Crystal, Symmetry, System, Method, Remark, Result, measured
Fe4MgO7, C2/c, -, hybrid DFT (HSE06), -, max. atomic moment 3.76 Bohr magnetons; saturation magnetization 0.00 T; E(lowest non-FM order) − E(FM) -233 meV per magnetic atom, -
FeYAsO6, P21/c, -, r2SCAN+U+rVV10, -, calculated density 5.09 g/cm^3; decomposition energy ΔE_d (compound minus competing phases) 74 meV atom⁻¹, -
Ti4Fe4La8As3N12S, P4mm, "double counting: fixed, bands: pbesol, kelvin: 600", PBEsol+DMFT at 600 K with a fixed double counting, -, relative DMFT spectral weight of the magnetic ions at the poorer gap edge (taken as 0 for no gap or a gap set by a wide band) 0.00 %, -
CoMn3P3, Cmc21, -, r2SCAN+rVV10, the magnetic order is undecided, max. atomic moment 3.26 Bohr magnetons; saturation magnetization 0.24 T; Fermi-level spin polarization magnitude 1 %; E(lowest non-FM order) − E(FM) -43 meV per magnetic atom, -
PdCu2GeO5, P-1, -, DFT (r2SCAN), -, formation energy from the elements -1.07 eV per atom, -
Ga2Mn9Ti6Si, P-3m1, "double counting: fixed, bands: pbesol, kelvin: 600", "PBEsol+DMFT at 600 K with a fixed double counting, paramagnetic", -, DMFT spectral gap in the paramagnetic state 0.0 eV; DFT+DMFT mass enhancement factor 2.00; Sommerfeld parameter γ per f.u. in dynamical mean-field theory (DMFT) 104.2 mJ/(mol K²); largest PM-state long-lived site magnetic moment along one axis calculated with DMFT 1.03 Bohr magnetons; largest instantaneous local magnetic moment along one axis from DMFT 2.33 Bohr magnetons, -
Be8Fe4Ti, I4/mmm, -, DFT (r2SCAN), -, calculated density 4.60 g/cm^3; decomposition energy ΔE_d (compound minus competing phases) 80 meV atom⁻¹; energy of cohesion 4.30 eV per atom; N(E_F) 0.34 per eV per atom, -
hafnium disulfide, P63/mmc, -, r2SCAN+rVV10, -, calculated density 6.02 g/cm^3; decomposition energy ΔE_d (compound minus competing phases) 244 meV atom⁻¹; energy of cohesion 5.84 eV per atom, "HfS2 (hexagonal, P-3m1): density = 6.03 g/cm³ (theoretical density)"